vdW-DF3-opt2 run on ZnBeGe₂As₄ (I-4) finished: hole mass (harmonic mean over directions) = 0.100 m_e
r²SCAN run on PdNi2Ga (P4/mmm), +0.8% biaxial strain in the (110) plane (remark: without LO-TO splitting) finished: highest zone-center phonon frequency = 258 cm⁻¹
r²SCAN run on L12 AlCu₃ finished: bulk modulus = 149 GPa
HSE run on AgLaSi (I4₁md), (001) biaxial strain, ε = +1.2% finished: density of states within about 0.2 eV of the Fermi level = 0.547 states/eV per atom, energy relative to the unstrained cell = 3.076 meV/atom, mean in-plane stress, positive in tension = 1.622 GPa
HSE run on Sc₆SiGeC₂ (Fm-3m), +1.6% biaxial strain in (001), no Poisson relaxation (remark: without LO-TO splitting) finished: highest zone-center phonon frequency = 600 cm⁻¹
PET-MAD-S 1.6 (machine-learned potential) run on InSb₂ (P-3m1) finished: volume = 28.8 Å³ per atom
GGA-PBEsol run on NbLuS₄ (C2/c) finished: lowest optical phonon at the zone centre (negative if imaginary) = 69.01 cm⁻¹
r²SCAN run on KLiAl2Si2 (P4mm) finished: density of states within about 0.2 eV of the Fermi level = 0.117 states/eV per atom
HSE run on CoVGe (P6₃/mmc) finished: calculated band gap = 0.00 eV
HSE run on CdK₂Cl₄ (C2/m) finished: volume = 28.5 Å³ per atom
r²SCAN run on In₂Al₂N₂PAs (Pmm2) finished: volume = 17.8 Å³ per atom
MACE-MPA-0+D3(BJ) (machine-learned potential) run on InGa5NP4As (R3) finished: shear modulus (Hill average) = 37.36 GPa, Young's modulus (Hill average) = 96.56 GPa, elastic constant C11 = 127.7 GPa, elastic constant C12 = 54.79 GPa, elastic constant C13 = 41.88 GPa, elastic constant C33 = 166.8 GPa